Simulation summary

1. rhombohedral ScNaF₄ [#166]: PBEsol lowest zone-center optical phonon frequency (negative if imaginary) 123.4 cm⁻¹, average high-frequency dielectric constant 2.414, polarization-averaged long-wavelength refractive index 1.554, n_e − n_o 0.000 [measured: ScNaF4 (hexagonal): refractive index 1.431 (at 589 nm, in the basal plane)]
2. ZnO [P42/mnm], at 6 GPa: SevenNet-l3i5 (machine-learned potential) lowest zone-center optical phonon frequency (negative if imaginary) 28.16 cm⁻¹
3. tetragonal Ga₂InSb₃ [#119], biaxially strained by -1.2% in the (100) plane: PBEsol lowest zone-center optical phonon frequency (negative if imaginary) 38.65 cm⁻¹
4. NiAs-type BiPt: CHGNet 0.3.0 (machine-learned potential) lowest zone-center optical phonon frequency (negative if imaginary) -53.60 cm⁻¹
5. orthorhombic Pt₃Cs₂S₂Se₂ [#42], uniaxial [100] strain of -1.5%: SevenNet-l3i5 (machine-learned potential) lowest zone-center optical phonon frequency (negative if imaginary) 38.01 cm⁻¹
6. BC2N [Pmm2], -2.25% biaxial strain in the (100) plane: SevenNet-0+D3(BJ) (machine-learned potential) lowest zone-center optical phonon frequency (negative if imaginary) 655.1 cm⁻¹
7. monoclinic ordered Ge₀.₂₅Si₀.₇₅ [#5]: GFN1-xTB (tight binding) lowest zone-center optical phonon frequency (negative if imaginary) 71.41 cm⁻¹
8. hcp Sc [P63/mmc]: r²SCAN lowest zone-center optical phonon frequency (negative if imaginary) 129.2 cm⁻¹